Computed values

an O vacancy in a stack of monoclinic HfO2(010) between TiN(001) electrodes with 7.5 more O per nm², 4.1 Å from the electrode's outer plane at interface 1, in the monoclinic HfO2, at a site bonded to 3 Hf, 9.4×10¹³ per cm² by HSE (remark: one site in one model; the defect moves or rebonds away from this site; includes another atom's leaving its site; only metastable here) → electrons donated by the defect to the electrode (Bader) 0.42, smallest Hf-Hf separation across the vacancy 3.54 Å
interstitial N in a stack of amorphous HfO2 between TaN(001) electrodes, 2.1 Å from the electrode's outer plane at interface 1, 8.0×10¹³ per cm² by HSE (remark: one site in one model) → electrons donated by the defect to the electrode (Bader) -1.06, Bader charge on N -1.77 e
O vacancy in a stack of amorphous Al2O3 sandwiched between Mo(110) electrodes, with an excess of 6.2 O per nm², 9.6 Å from the electrode's outer plane at interface 2, in the amorphous Al2O3, at a site bonded to 3 Al, 8.9×10¹³ per cm² by HSE (remark: one site in one model; unstable Bader basins) → electrons donated by the defect to the electrode (Bader) -0.02
interstitial F in a stack of orthorhombic Hf0.5Zr0.5O2 between TiN(111) electrodes with 5.6 more O per nm², 2.1 Å from the electrode's outer plane at interface 2, 6.3×10¹³ per cm² by LAK (remark: one site in one model) → electrons donated by the defect to the electrode (Bader) -0.31, Bader charge on F -0.80 e
interstitial H in a stack of monoclinic ZrO2(010) between TiN(001) electrodes with 5.5 more O per nm², 2.0 Å from the electrode's outer plane at interface 1, 9.2×10¹³ per cm² by LAK (remark: one site in one model) → electrons donated by the defect to the electrode (Bader) 0.38, Bader charge on H 0.59 e
H replacing O in the TiN(001) / a-Al2O3 / TiN(001) stack, 1.9 Å from the electrode's outer plane at interface 1, at a site bonded to 3 Al + 1 Ti, 8.6×10¹³ per cm² by r²SCAN (remark: one site in one model; includes another atom's leaving its site) → electrons donated by the defect to the electrode (Bader) 0.78, minimum bond length at the H atom (H–Al bond) 1.75 Å, Bader charge on H -0.81 e
substitutional N on the O site in a W(110)/monoclinic HfO2(010)/W(110) stack with 5.6 excess O atoms per nm², 1.7 Å from the electrode's outer plane at interface 1, at a site bonded to 2 Hf + 2 W, 9.4×10¹³ per cm² by HSE (remark: one site in one model) → electrons donated by the defect to the electrode (Bader) -0.32, Bader charge on N -1.63 e
N interstitial in an Ru(0001)/amorphous HfO2/Ru(0001) stack, 1.0 Å from the electrode's outer plane at interface 1, 10.5×10¹³ per cm² by HSE (remark: one site in one model; run without spin) → electrons donated by the defect to the electrode (Bader) -1.09, Bader charge on N -1.19 e